gaseous InCl2(AsH3), name: (arsine)dichloroindium | binary-encounter-Bethe (BEB) theory on Hartree-Fock orbitals with an ωB97M-V threshold (remark: not checked against measurements) | electron-impact ionisation rate coefficient for Maxwellian electrons at kT = 2 eV 5.1e-16 m³/s | electron-impact ionisation rate coefficient for Maxwellian electrons at kT = 3 eV 3.8e-15 m³/s | electron-impact ionisation rate coefficient for Maxwellian electrons at kT = 5 eV 2.3e-14 m³/s | electron-impact ionisation rate coefficient for Maxwellian electrons at kT = 10 eV 1.1e-13 m³/s
gaseous Rh(hfac), name: (hexafluoroacetylacetonato)rhodium | binary-encounter-Bethe (BEB) theory on Hartree-Fock orbitals with an ωB97M-V threshold (remark: not checked against measurements; Hartree-Fock's electronic state may differ from DFT's; a ground state's spin is unsure) | electron-impact ionisation rate coefficient for Maxwellian electrons at kT = 2 eV 2.8e-16 m³/s | electron-impact ionisation rate coefficient for Maxwellian electrons at kT = 3 eV 2.3e-15 m³/s | electron-impact ionisation rate coefficient for Maxwellian electrons at kT = 5 eV 1.6e-14 m³/s | electron-impact ionisation rate coefficient for Maxwellian electrons at kT = 10 eV 1e-13 m³/s